DFT results

At the r2SCAN meta-GGA level, a (11-20) surface slab of intermetallic Rh2CoAl (≈8-Å-thick layer) shows a N(E) within ~0.2 eV of EF of 0.868 states/eV per atom, a spin polarization ratio near the Fermi energy of -0.80 % and a maximum site-projected spin moment of 1.969 μB.
According to r2SCAN meta-GGA, a neutral rhodium-on-copper antisite defect in Ga2CuRh2MnTi2 (No. 115) (pure-element reservoirs, 32-atom supercell) has a defect formation enthalpy ΔHf of -1.28 eV.
At the HSE06 hybrid DFT level, intermetallic MgRhNiIn (No. 216) shows a calculated energy gap of 0.00 eV.
At the GGA-PBEsol level, ordered GeS0.5Se0.5 (No. 8) shows a lattice parameter along the a axis of 6.651 angstrom, a unit-cell parameter b of 3.840 angstrom and a c of 25.93 angstrom.